DFT results

HSE06 hybrid DFT run on Pb3Se2Te (P2/m, monoclinic) finished: calculated largest gap near EF = 0.635 eV, calculated E_LUMO − E_HOMO = 0.635 eV
HSE06 hybrid DFT run on BaLaZn2Si2 (P-3m1, trigonal), (11-20) face, film 4.2 angstroms in thickness finished: work function φ = 2.50 eV
PET-MAD-S 1.6 (machine-learned potential) run on BaRuRhP2 (I-4m2, tetragonal) finished: C44 = 25.71 GPa, Poisson's ratio from the Hill-averaged bulk and shear moduli = 0.273, polycrystalline longitudinal elastic wave velocity vl = 4.683 km/s, shear sound speed (polycrystalline) = 2.619 km/s, θD^el = 319.6 K
DFT (PBEsol) run on TiAl2 (I41/amd), Ag substituting for Ti, 1 in 8 finished: substitution energy = 1.55 eV
r2SCAN+rVV10 run on rhombohedral Y2Fe17N3 (R-3m, rhombohedral), neutral Fe vacancy (site 3 of 4), 44-atom simulation cell, with respect to the elemental phases (remark: doubtful: it includes the strain energy of another functional's geometry) finished: formation enthalpy = 2.71 eV
DFT-LDA run on Ti2In (P6_3/mmc, hexagonal), (11-20) face, film 9.4 angstroms in thickness finished: work function φ = 4.56 eV
SOGGA run on Ni6SnSe2 (I4mm, tetragonal) finished: electronic DOS in a window of about ±0.2 eV centered on the Fermi energy = 0.645 states/eV per atom
DFT (PBEsol) run on CaAgGa4 (C2/m) finished: θD^el = 201.3 K
DFT (PBEsol) run on full-Heusler Co2MnGa, In at the Mn position, 1 out of 8 finished: electronic DOS in a window of about ±0.4 eV centered on the Fermi energy = 0.713 states/eV per atom, DOS spin polarization near EF = 50.39 %, net spin magnetic moment per cell = 28.64 Bohr magnetons, largest local magnetic moment (spin contribution) = 2.758 Bohr magnetons
HISS run on Ga2Al2N3P (R3m, rhombohedral), (11-20) face, film 4.9 angstroms in thickness finished: EA = 3.46 eV
PET-MAD-S 1.6 (machine-learned potential) run on PtSeTe (P3m1, trigonal), (11-20) face, film 5.9 angstroms in thickness finished: surface energy per unit area = 0.83 J m⁻²
r2SCAN+SOC run on TaNb2W4Mo (Pmmm, orthorhombic), neutral antisite W on the Mo sublattice, 32-atom supercell finished: electronic DOS in a window of about ±0.4 eV centered on the Fermi energy = 0.506 states/eV per atom